Computed values

DFT (r2SCAN) gives rhombohedral vanadium aluminum carbide in R-3m, #166 a V 3d partial density of states at the Fermi level per eV per V atom of 1.45, an Al 3p partial density of states at the Fermi level per eV per Al atom of 0.17 and a C 2p partial density of states at the Fermi level per eV per C atom of 0.096.